According to r²SCAN+D4, orthorhombic Tm2Te5 (Cmcm, orthorhombic) has a crystal density of 8.01 g/cm³, a ΔE vs. competing phases of 45 meV per atom and a N(E_F) of 0.15 per eV per atom.
At the r²SCAN level, tetragonal Ti2AuAl (P4/mmm, tetragonal) (remark: the magnetic order is undecided) shows a magnetic moment of 0.52 Bohr magnetons per atom.